First-principles data

Q: What does r²SCAN+rVV10 give for Sb_Sn in F6GaSnTl [P3] (substituted fraction x = 1/6) (remark: doubtful: it includes the strain energy of another functional's geometry)?
A: The substitution energy is 3.12 eV.